Calculated properties

Q: What does r2SCAN meta-GGA give for a Sn<sub>Ti</sub> center in Ti<sub>2</sub>N (P4<sub>2</sub>/mnm, tetragonal) (element-rich limits at μ<sub>i</sub> = μ<sub>i</sub>(pure element) or where a vacancy formation energy reaches zero, other compounds neglected) (remark: not checked against measurements)?
A: The Sn impurity formation energy in the Ti-rich limit, referenced to bulk Sn is 4.04 eV and the Sn impurity formation energy in the N-rich limit, referenced to bulk Sn is 1.84 eV.

Q: What does rev-vdW-DF2 give for the dissociation of adsorbed CH<sub>3</sub>CCCCH<sub>2</sub> into adsorbed CH<sub>2</sub>CCCCH<sub>2</sub> and H on the Co/Si-terminated CoSi<sub>2</sub>(110) surface (remark: not checked against measurements)?
A: The Δ<sub>r</sub>E for separately adsorbed species is 0.37 eV.

Task: estimate the r2SCAN-D4//ωB97X-D3(BJ) result for the gas-phase DEA reaction IrO(OH) + e⁻ → Ir(OH) + O⁻ (remark: not checked against measurements; includes a large, rough spin-orbit shift).
Answer: E<sub>th</sub> (thermochemical, 0 K) 4.60 eV

Q: What does HSE06 on r2SCAN geometries give for an H atom (neighbours Zn at 1.69 Å (which has 3 O), In at 2.10 Å (4 O); nearest O at 2.75 and 2.83 Å) at an O vacancy holding one H (charge 0; as H on metal; the missing O was bonded to 2 In, 1 Ga and 1 Zn; nearest metals Zn at 2.1 Å, In at 2.2 Å, In at 2.2 Å, Ga at 2.2 Å and Zn at 3.4 Å) in amorphous oxide with a metal composition of In:Ga:Zn = 2:1:3 (remark: not checked against measurements; a learned potential made the glass; this form is never the stable one in HSE06)?
A: The A<sub>iso</sub>(¹H) is 124 MHz, the ¹H A-tensor principal value (smallest by absolute value) is 119 MHz, the principal hyperfine parameter A<sub>ii</sub> of ¹H (second largest in magnitude) is 120 MHz and the ¹H hyperfine interaction along the principal axis of strongest coupling is 131 MHz.